Computed values

According to HSE06, the point defect Ti_i in β-silicon nitride (charge +2, spin 1, about S6 symmetry, nucleus: N with 3 Si at 1.77 to 1.78 Å and 1 Ti at 2.39 Å, 2.39 Å from the atom with the most spin, mean of 6 alike) has an a_iso(¹⁴N) of -0.68 MHz, a ¹⁴N anisotropic hyperfine constant b (A∥ = a + 2b) of -0.15 MHz, an e²Qq/h (¹⁴N) of -1.43 MHz, an EFG asymmetry (V_xx − V_yy)/V_zz of 0.18, a net unpaired spin inside the atomic Voronoi polyhedron of 0.011 electrons and a spin-up minus spin-down s occupation in the atom's PAW sphere of -0.001 electrons.